MgCaGe (Pnma, orthorhombic), (100)-oriented surface, 18.5 Å slab by r2SCAN+rVV10 → surface energy 1.01 J/m²
WRh2 (I41/amd), (101) surface, 7.6 Å film by r2SCAN → surface energy 3.17 J/m²
Sn₃Ir₂ (C2/c, monoclinic), (010)-oriented surface, 6.0 Å slab by PET-OMAD-S (machine-learned potential) → surface energy 1.05 J/m²
zircon-type VYbO₄, (110)-oriented surface, 4.9 Å slab by r2SCAN (remark: doubtful: it includes the strain energy of another functional's geometry) → surface energy 0.93 J/m²
GaTi₂C MAX phase (P6₃/mmc, hexagonal), (101̄0)-oriented surface, 5.3 Å slab by r2SCAN → surface energy 2.56 J/m²
tetragonal double perovskite AuAgCs₂Cl₆, (100)-oriented surface, 14.4 Å slab by HSE06 → surface energy 0.09 J/m²
PtRhW (Imm2, orthorhombic), (100)-oriented surface, 5.5 Å slab by PBEsol → surface energy 2.88 J/m²
MnInF₃ (Ama2, orthorhombic), (100)-oriented surface, 6.1 Å slab by HSE06 (remark: not the ground state) → surface energy 0.18 J/m²
NiRh₃ (I4/mmm, tetragonal), (100)-oriented surface, 5.6 Å slab by r2SCAN (remark: doubtful) → surface energy 2.58 J/m²
Co4AgAl5 (P4/mmm), (110) surface, 6.0 Å film by HISS (remark: doubtful: it includes the strain energy of another functional's geometry) → surface energy 2.33 J/m²
Pb6Se5Te (C2/m), (010) surface, 13.1 Å film by HSE06 (remark: doubtful: it includes the strain energy of another functional's geometry) → surface energy 0.28 J/m²
AlGa₂Ni₃ (P3̄m1, trigonal), (101̄0)-oriented surface, 10.5 Å slab by PBEsol → surface energy 1.78 J/m²